Formula  Symmetry  System  Method  Remark  Result  experiment
a-In<sub>2</sub>O<sub>3</sub>  -  In atom (neighbours O at 2.09, 2.12, 2.14, 2.22, 2.33 and 2.34 Å; nearest metal In at 3.37 Å; 2.57 Å from the defect) at interstitial H (charge +1; as a hydroxyl; nearest metals In at 2.5 Å, In at 2.6 Å, In at 2.7 Å, In at 2.8 Å and In at 3.0 Å)  LAK on r2SCAN geometries  such values missed their lab check, which had only other elements; a learned potential made the glass  C_Q(¹¹⁵In) -210 MHz; EFG asymmetry parameter η 0.56  -
B impurity in a Σ7 [-111](321) symmetric tilt boundary of BCC W  -  interstitial, 1.06 solute atoms per nm²  PBEsol + SOC + Landauer transport  the same calculation in r2SCAN missed its lab check on pure metals' clean boundaries; may not be converged  ΔRA relative to the clean boundary 0.020 fΩ m²; areal resistance 1.30 fΩ m²; mean electron reflection probability 50.2 %; G/A (Landauer) 0.3869 ×10¹⁵ S/m²  -
Y_i in a-SiN:H ([H] = 20 at.%)  -  charge 0, mean over cells' lowest sites  r2SCAN  not checked against measurements; the glass is a bond-switching model; the guest binds to a flaw of the glass in some cells  dissolution energy relative to bulk Y -1.03 eV; solution energy referenced to the isolated Y atom -5.14 eV  -
amorphous Si<sub>3</sub>N<sub>4</sub> with 4.3 NH<sub>2</sub> and 4.3 NH per 100 Å² of surface  -  tricarbonyl(2,3-dimethylbutadiene)ruthenium adsorbed, 1.16 nm² cell  r2SCAN+rVV10  one patch of a glass that a learned potential made; the slab has a lower form  minimum C(molecule)–H(surface) distance 2.40 angstrom; net Bader charge on the adsorbed molecule -0.02 e  -
zinc-blende InAs  F-43m  Ge on As's site  HSE06  spin-orbit coupling matters here, and is left out; may be too deep; this method missed its lab check  acceptor ionization energy (0/-) 0.18 eV; charge-state transition level (0/-) under the CBM 0.25 eV  InAs (F-43m): defect level above the valence band = 0.014 eV (for Ge, acceptor); InAs (zincblende, F-43m): defect level above the valence band = 0.014 eV (for Ge, shallow acceptor)
non-crystalline Ga-Zn oxide of metal composition Ga:Zn = 5:1  -  Ga atom (bonded to 4 O; to 5 O without the defect; 3.70 Å from the defect) at interstitial H (charge -1; as a hydroxyl; nearest metals Zn at 2.4 Å, Ga at 2.4 Å, Ga at 2.9 Å, Ga at 3.1 Å and Ga at 3.6 Å)  LAK on r2SCAN geometries  such values missed their lab check; a learned potential made the glass; metals trap two of the electrons, and in HSE06 such forms are almost never as stable as charge +1; includes a lasting rearrangement of the glass  ⁷¹Ga quadrupole coupling C_Q (eQV_zz/h) -19.0 MHz  -
Cu-for-W substitution in amorphous WSi<sub>2</sub>  -  mean over sites  PBEsol on r2SCAN geometries  not checked against measurements; a learned potential made the glass; some hops differ from the host atom's; sites were chosen for an easy hop of the host's atom  E<sub>bind</sub> to an adjacent W vacancy (> 0 for attraction) 0.23 eV; excess activation energy of vacancy-mediated hopping over W's own (hop barrier difference less vacancy binding) -1.57 eV  -
zincblende boron nitride  -  substitutional zirconium on the boron site, charge +1  HSE06  from a small supercell, whose images affect the defect strongly  on-site IFC of Zr (isotropic) 42.0 eV/Å²  -
gas-phase dissociation SiH2(nPr) → SiH2 + nPr  -  -  ωB97M-V//ωB97X-D3(BJ)  not checked against measurements  0 K bond dissociation energy 2.50 eV  -
gaseous Ga(acac)3  -  acac: acetylacetonato  PBE0-D3(BJ)  -  closest Ga-O separation between the central atom and its ligands 1.957 angstrom; longest Ga–O distance from central atom to ligand 1.960 angstrom; intrinsic atomic orbital charge on the central Ga 1.18 e; q<sub>Bader</sub>(Ga), central atom 2.09 e  -
HfI<sub>4</sub> adsorbed on the α-quartz SiO<sub>2</sub> (0001) surface (9.7 geminal silanols nm⁻²)  -  coverage 0.70 per nm², intact  r2SCAN+rVV10  this method missed its lab check  E<sub>ads</sub> (negative for stable adsorption) -0.95 eV  -
gas-phase dissociation InCl3(NMe3) → InCl2(NMe3) + Cl  -  -  B2GP-PLYP-D3(BJ)//ωB97X-D3(BJ)  not checked against measurements  0 K bond dissociation energy 4.06 eV  -
gas-phase reaction MoF(OH)4 → Mo(OH)4 + F  -  -  a collision-limit estimate on ωB97M-V//PBE0-D3(BJ)  not checked against measurements  log10 of the upper limit to the high-pressure-limit rate constant (s⁻¹) at 200 °C -30.8; log10 of the upper limit to the high-pressure-limit rate constant (s⁻¹) at 300 °C -22.3; log10 of the upper limit to the high-pressure-limit rate constant (s⁻¹) at 400 °C -16.4  -
gas-phase ion-pair formation e⁻ + GaMe3(NCMe) → GaMe3⁻ + MeCN⁺ + e⁻  -  NCMe: acetonitrile  PBE0-D3(BJ)//ωB97X-D3(BJ)  not checked against measurements  thermochemical threshold at 0 K 12.34 eV  -
alpha-tin monoxide  -  substitutional carbon on the tin site  r2SCAN+rVV10 with HSE06 band edges  this method missed its lab check  sole stable charge state 0.00 e  -
low-density amorphous InGaZnO<sub>4</sub> (4.75 g/cm³)  -  O atom (bonded to 3 In and 1 Zn; 3.66 Å from the defect) at an O vacancy holding two H (charge +2; as one H on metal and a hydroxyl; the missing O was bonded to 1 In, 1 Ga and 1 Zn; nearest metals Ga at 1.8 Å, In at 2.1 Å, Zn at 2.6 Å, Ga at 3.1 Å and Zn at 3.8 Å)  HSE06 on r2SCAN geometries  such values missed their lab check; a learned potential made the glass; the sign means little, as η is near 1  C_Q(¹⁷O) 2.89 MHz  -
the reaction Al(acac)* → Al* + acac* on Al-terminated θ-CuAl2(001) precovered with 10.9 O per nm²  -  1.46 nm² cell, acac: acetylacetonate  harmonic transition-state theory on r2SCAN+rVV10//rev-vdW-DF2  the same calculation in rev-vdW-DF2 missed its lab check on clean surfaces' barriers; the surface itself rearranges; the layer has a lower arrangement that the search missed; the saddle has no imaginary mode on a rigid slab; counts from the reactant's rearranged layer; the top may be too high, as its layer is in a higher form than the reactant's; may include a further rebuilding of the surface; the barrier may be too low, as DFT didn't follow the whole path  log₁₀(k_−1/s⁻¹), reverse step, per site with θ = 1 for each reacting adsorbate, T = 300 °C -8.1  -
solid Ga2(NHtBu)2H4  -  molecular crystal, space group Pccn, 4 formula units per primitive cell  rev-vdW-DF2  -  calculated density 1.425 g/cm³; min(a, b, c) 7.908 angstrom; second largest of the lattice parameters a, b and c 10.002 angstrom; largest of the lattice parameters a, b and c 16.957 angstrom  -
Si(001)-2×1 with all other surface sites capped by H  -  band of the symmetric As-H stretch of AsH2 bonded to Ge (one mode per cell) at the reacting site after the step AsH3(g) → AsH2* + H* (at the two atoms of one dimer (bare Ge and bare Ge)), 2.4 nm² cell  rev-vdW-DF2  not checked against measurements; the product may have lower forms  per-cell infrared absorption intensity for light polarized normal to the surface 0.0 km/mol  -
4H-silicon carbide  -  substitutional nickel on the silicon site, 4H polytype, charge -2, spin 1, on the hexagonal site of Si, about C3v symmetry, nucleus: C with 3 Si at 1.82 to 1.83 Å and 1 Ni at 2.02 Å, 2.02 Å from the atom with the most spin, mean of 3 alike  r2SCAN on HSE06 geometries  in a test radical the isotropic part was over 25% off the all-electron value  A<sub>iso</sub>(¹³C) 15.0 MHz; anisotropic ¹³C HFC A<sub>aniso</sub> (A∥ = A<sub>iso</sub> + 2A_aniso) 5.59 MHz  -
Sn adatom on a free-standing GaS monolayer containing a single top-layer S vacancy  -  where it lands from above, in a periodic sheet of 63 atoms  r2SCAN+rVV10  -  highest occupied level relative to vacuum on the atom side -5.70 eV; LUMO energy referenced to vacuum at the atom-bearing face -4.78 eV  -
amorphous In-Zn oxide (In:Zn = 1:3)  -  O atom (bonded to 4 Zn at 1.90 to 2.06 Å), defect-free, quenched sample 3  HSE06 on r2SCAN geometries  such values missed their lab check; a learned potential made the glass  C_Q(¹⁷O) -2.47 MHz  -
reaction C2H5* → CH3CH* + H* on Si-terminated ZrSi2(021) (axes c < a < b)  -  -  optB88-vdW//rev-vdW-DF2  not checked against measurements  ΔE<sub>r</sub> (each adsorbed species calculated separately) 0.34 eV  -
polar orthorhombic (Pca21) Hf0.5Zr0.5O2 with Er on 6.25% of the cation sites and compensating vacancies on 1.56% of the O sites  -  (001) film at -2% biaxial strain, one quasi-random Hf15Zr15Er2O63 cell, single domain, axis 1 the long one and 3 along the polarization as counted from fluorite  PBEsol  not checked against measurements  stiffness tensor element c<sub>44</sub> 83 GPa; stiffness tensor element c<sub>55</sub> 86 GPa; stiffness tensor element c<sub>66</sub> 128 GPa  -